Calculated properties

- Si, platinum-arsenic pair (Pt_Si–As_Si), charge -1, spin 1, about C3v symmetry, nucleus: Pt with 3 Si at 2.31 Å and 1 As at 2.42 Å, part of the defect and with the most spin: DD-PBE0 on HSE06 geometries (remark: transition-metal guests' couplings missed their lab check; the ground state is unsure; sensitive to the k-mesh; the orbital term is left out, and may be large) axial hyperfine parameter b for platinum-195 (defined by A∥ = a + 2b) -126 MHz
- β-Si3N4 (P6_3/m), platinum interstitial defect (Pt_i), charge -1, spin 1/2, about C3h symmetry, nucleus: Pt with 9 N at 2.55 to 2.93 Å and 3 Si at 2.58 Å, part of the defect and with the most spin: DFT-HSE06 (remark: transition-metal guests' couplings missed their lab check; this charge is never the stable one; the orbital term is left out, and may be large) axial hyperfine parameter b for platinum-195 (defined by A∥ = a + 2b) 17.7 MHz